Simulation summary

NiPtGeSi in Pmm2, #25, at a pressure of 7.5 GPa
functional: PBEsol+DMFT
largest local d moment surviving at long times in the paramagnet: 0.030 μ_B
largest unscreened (instantaneous) d-shell local moment: 0.971 μ_B
quasiparticle mass enhancement: 1.066

titanium niobium silicide Ti2NbSi3 in P-6m2, #187
functional: HSE
calculated bandgap: 0.0 eV

K2Rb2OBr2 in I4/mmm, #139
functional: WC
calculated Eg (direct): 1.064 eV

SeF4 in P21, #4
functional: rVV10
remark: without LO-TO splitting
top zone-centre optical mode: 658 cm^-1

MoCs2OBr5 in I4mm, #107, -3% (001) biaxial strain
functional: PBEsol+SOC
largest local spin magnetic moment μ_spin: 0.793 μ_B
largest single-atom μ_orb (magnitude): 0.024 μ_B

ZrAgAl in Amm2
functional: r²SCAN
average volume per atom: 19 Å3/atom

lanthanum scandium nitride LaScN2 in P3m1, #156
functional: r²SCAN
crystallographic density Dx: 5.947 g cm⁻³
mean distance to the closest neighbouring atom: 2.421 Å
unit-cell edge length a: 3.452 Å
cell parameter along the c axis: 17.20 Å
average nearest-neighbor distance at the 6-coordinate La site: 2.562 Å

MoSi2-type AlAu2 in I4/mmm, #139
functional: GGA-PBEsol
average volume per atom: 16 Å3/atom